LDA run on Mo₂Pt₂SSe₄Te₃ [Pm] (remark: doubtful: it includes the strain energy of another functional's geometry) finished: ΔE_mix vs. Pm Mo₄SSe₄Te₃ and Pm Pt₄SSe₄Te₃ = 83.26 meV/atom